Task: estimate the DFT (r2SCAN) result for cubic Ba3In2O12SrTa2 in Pn-3m.
Answer: mass per unit volume 7.53 g/cc, energy relative to competing phases 11 meV/atom and cohesive energy (E_coh) 6.10 eV/atom

Task: estimate the DFT (PBEsol) result for tetragonal AlCuLu2 in P4/mmm.
Answer: mean atomic volume 19.9 Å³/atom

Task: estimate the DFT (r2SCAN) result for tetragonal Fe11SiY in P4/nmm.
Answer: maximum atomic magnetic moment μ_max 2.83 μ_B, spontaneous magnetization 1.94 T, modulus of the electron spin polarization P(EF) 42 % and energetic preference for ferromagnetism over the lowest-lying alternative ordering 45 meV per magnetic atom

Task: estimate the DFT (r2SCAN) result for LaPtHg6 in Cmmm.
Answer: mean atomic volume 24.9 Å³/atom